Calculated properties

α-KrF<sub>2</sub> (I4/mmm), external pressure of 2 GPa by HSE06+D3 => calculated minimum vertical band gap 5.431 eV
tetragonal CdAgCu (I4mm) by r²SCAN => resistivity–mean free path product in the basal plane 7.885 10⁻¹⁶ Ω m², ρλ figure of merit for c-axis transport 9.096 10⁻¹⁶ Ω m²
orthorhombic ordered Sn<sub>0.5</sub>Si<sub>0.5</sub>O<sub>2</sub> (Cmmm), external pressure of 10 GPa by r²SCAN => mean atomic volume 10 Å3/atom
tetragonal MgIr<sub>2</sub>Ga (P4/mmm), -1.5% isotropic strain within the (100) plane by PET-OMAD-S (machine-learned potential) => energy relative to the unstrained structure 7.555 meV per atom, mean in-plane stress σ<sub>∥</sub> (positive = tensile) -5.970 GPa
monoclinic ordered SnPbSTe<sub>0.5</sub>Se<sub>0.5</sub> (Pm), ε_[100] = +2.4%, uniaxial by r²SCAN+rVV10 (remark: without LO-TO splitting) => highest optical phonon frequency at Γ 268 cm⁻¹
cubic ScAlRu<sub>2</sub> (Fm-3m) by HSE12s (remark: doubtful: it includes the strain energy of another functional's geometry) => formation energy referenced to the Pm-3m phases of ScRu and AlRu 64.22 meV per atom
tetragonal TaAgPtZn (I-4m2) by r²SCAN => min. optical phonon freq. at Γ (imag. as negative) 104.8 cm⁻¹
hexagonal SrMg<sub>5</sub> (P6/mmm) by vdW-DF2 => formation enthalpy -0.1 eV per atom
CuGaSn (Fmmm) by HSE06 => average DOS within approximately ±0.2 eV of the Fermi level 0.327 states/eV per atom
cubic Sn<sub>3</sub>C<sub>5</sub> (P-43m) by LDA => min. optical phonon freq. at Γ (imag. as negative) 159.0 cm⁻¹
hexagonal La2O3 (P-3m1) by PBEsol => min. optical phonon freq. at Γ (imag. as negative) 103.9 cm⁻¹, isotropic average of the lattice thermal conductivity tensor at 300 K 3.937 W m-1 K-1, κ<sub>ph</sub>(300 K) perpendicular to the c axis 4.019 W m-1 K-1, c-axis phonon thermal conductivity κ<sub>ph</sub> at T = 300 K 3.773 W m-1 K-1, mean κ<sub>lat</sub> of the monoisotopic crystal at T = 300 K 3.938 W m-1 K-1
trigonal Ta<sub>5</sub>TiC<sub>3</sub> (P3m1) by AM05 => average DOS within approximately ±0.2 eV of the Fermi level 0.471 states/eV per atom
monoclinic Cs<sub>2</sub>ScGaTe<sub>4</sub> (C2) by LDA => calculated E<sub>gap</sub> 1.6 eV
Ni2Al (I4/mmm), on the lattice of Pt2Al by PBEsol => average DOS within approximately ±0.2 eV of the Fermi level 0.749 states/eV per atom, average v<sub>F</sub> 3.647 10⁵ m/s, intraband plasma frequency ω<sub>p</sub> (isotropic average) 4.912 eV, in-plane Drude plasma frequency 4.826 eV, free-carrier plasma energy in the c direction 5.079 eV, directionally averaged resistivity–mean free path product 9.454 10⁻¹⁶ Ω m²
ZrSi4C2Ge3 (Imm2) by MACE-MPA-0 (machine-learned potential) => min. optical phonon freq. at Γ (imag. as negative) 60.84 cm⁻¹
Sr2Si3Ge (Pmm2) by AM05 => formation enthalpy -0.4 eV per atom
trigonal TaMoSi<sub>2</sub>C<sub>4</sub> (P3m1), external pressure of 4 GPa by r²SCAN => mean atomic volume 12 Å3/atom
trigonal V<sub>2</sub>C (P-31m) by PET-OMAD-S (machine-learned potential) => bulk modulus B<sub>0</sub> 232 GPa
rhombohedral Ca<sub>2</sub>Ag<sub>3</sub>Sn (R-3m) by vdW-DF3-opt1 => average DOS within approximately ±0.2 eV of the Fermi level 0.497 states/eV per atom
Ga2Al3Bi5 (I-4m2) by PBEsol (remark: without LO-TO splitting) => highest optical phonon frequency at Γ 304 cm⁻¹
rhombohedral ordered Mg<sub>0.25</sub>Cd<sub>0.75</sub>Se<sub>0.25</sub>Te<sub>0.75</sub> (R3m) by GAM => orientationally averaged effective hole mass (harmonic average) 0.206 m_e, polycrystalline shear modulus in the Voigt-Reuss-Hill approximation 13.39 GPa, isotropic Young's modulus in the Voigt–Reuss–Hill (VRH) scheme 35.11 GPa, elastic modulus C<sub>11</sub> 52.35 GPa, elastic modulus C<sub>12</sub> 22.24 GPa
MgSe (I-4m2) by SOGGA => mean atomic volume 26 Å3/atom
SrCdOTe (P63mc) by HISS => Debye temperature from elastic constants 225.5 K
trigonal Fe<sub>3</sub>TiSi<sub>2</sub> (P-3m1) by PBEsol => bulk modulus B<sub>0</sub> 254 GPa
cubic LaCu<sub>5</sub> (F-43m) by optB86b-vdW => min. optical phonon freq. at Γ (imag. as negative) 86.34 cm⁻¹
tetragonal ordered Hf<sub>0.5</sub>Zr<sub>0.5</sub>Zn (P4/mmm) by LDA => average DOS within approximately ±0.2 eV of the Fermi level 0.265 states/eV per atom, average v<sub>F</sub> 3.210 10⁵ m/s
tetragonal V<sub>3</sub>Cu<sub>2</sub> (I4/mmm), external pressure of 9 GPa by HSE06 => mean atomic volume 12 Å3/atom
cubic W<sub>7</sub>Ir (Pm-3) by PBEsol (remark: doubtful) => average DOS within approximately ±0.2 eV of the Fermi level 0.635 states/eV per atom
orthorhombic LaPt<sub>2</sub>Zn<sub>2</sub> (Fmmm) by AM05 => average DOS within approximately ±0.4 eV of the Fermi level 0.472 states/eV per atom
orthorhombic ordered In<sub>0.8</sub>Ga<sub>0.2</sub>As (Imm2), ε_[100] = -1%, uniaxial by r²SCAN => min. optical phonon freq. at Γ (imag. as negative) 47.06 cm⁻¹
MgAu2SnTe4 (I-4), on the lattice of MgAg2SnTe4 by LAK => calculated E<sub>gap</sub> 0.0 eV
orthorhombic Sr<sub>3</sub>Ga<sub>2</sub>SnGe (Imm2) by r²SCAN (remark: without LO-TO splitting) => highest optical phonon frequency at Γ 252 cm⁻¹